Co2La9Sn3 [P-3m1], neutral Co vacancy (VCo), 28-atom supercell by r2SCAN → DOS within ~0.4 eV of E_F 0.923 states/eV per atom
LaO6SnTi [I-4] by LDA+U → DOS within ~0.4 eV of E_F 0.678 states/eV per atom
CuInMg4 [C2/c], Mg-site Zn (ZnMg) (13-fold site), substitution level 1/16 by HISS → DOS within ~0.4 eV of E_F 0.299 states/eV per atom
Au5Ba2Pt5 [Pmmm], Au-site Hg (HgAu) (next to 2 Au and 4 Pt), Hg doping level: 10% by r2SCAN → DOS within ~0.4 eV of E_F 0.396 states/eV per atom
YRh3B2 [P6/mmm], Cl substituting for B, 1 in 12 by HSE12s (remark: doubtful: the cell isn't fully relaxed) → DOS within ~0.4 eV of E_F 0.263 states/eV per atom
CrO2Sn [R-3m], neutral O vacancy (VO), 28-atom supercell by HSE06 → DOS within ~0.4 eV of E_F 0.121 states/eV per atom, spin polarisation near the Fermi level 0.31 %, total spin moment per cell 20.63 Bohr magnetons, maximum site-projected spin moment 2.655 Bohr magnetons
Ga3Al5N7As [Cm] by mBEEF → DOS within ~0.4 eV of E_F 0.026 states/eV per atom
Ge2Pd7Sn [Fmmm], Pd-site Pt (PtPd) (11-fold site), substitution level 1/21 by r²SCAN+SOC → DOS within ~0.4 eV of E_F 0.320 states/eV per atom
Ba3Pt7Sn2 [C2/m] by HSE06 → DOS within ~0.4 eV of E_F 0.313 states/eV per atom
C4Ta3Ti5 [Cm], C-site B (BC) (next to 2 Ta and 4 Ti), substitution level 1/8 by HSE06 → DOS within ~0.4 eV of E_F 0.405 states/eV per atom
Ni2ScZr [Fm-3m] by r2SCAN → DOS within ~0.4 eV of E_F 0.837 states/eV per atom
Co4MoNb [R-3m], neutral Mo vacancy (VMo), 36-atom supercell by HSE12s → DOS within ~0.4 eV of E_F 0.414 states/eV per atom, spin polarisation near the Fermi level 8.47 %, total spin moment per cell 51.74 Bohr magnetons, maximum site-projected spin moment 2.300 Bohr magnetons
Hf3Si [I4/mmm], neutral Hf vacancy (VHf) (site 2 of 2), 36-atom supercell by r2SCAN → DOS within ~0.4 eV of E_F 0.764 states/eV per atom
Cu2GeS3 [Cm], Ge-site Ru (RuGe), substitution level 1/5 by r2SCAN → DOS within ~0.4 eV of E_F 0.175 states/eV per atom
Zr4C2NO [R-3m], neutral N vacancy, 32-atom cell by OFR2 → DOS within ~0.4 eV of E_F 0.293 states/eV per atom
La2Pd4GeAs3 [C222] by r²SCAN+SOC → DOS within ~0.4 eV of E_F 0.410 states/eV per atom